orthorhombic Al3 As2 N1 [Cmc21, No. 36] by r2SCAN+rVV10 → heat of formation -0.82 eV per atom
tetragonal Nb1 Pd3 V2 [P4/mmm, No. 123] by HSE06 (remark: doubtful: it includes the strain energy of another functional's geometry) → heat of formation -0.25 eV per atom
monoclinic O6 V2 Zn1 [C2, No. 5], +3.6% [010]/[001] shear strain by BLYP → energy relative to the unstrained structure 1.815 meV per atom, σ_shear 1.099 GPa
orthorhombic C1 Ge1 Si4 [Imm2, No. 44] by LDA+SOC (remark: doubtful: it includes the strain energy of another functional's geometry) → heat of formation 0.30 eV per atom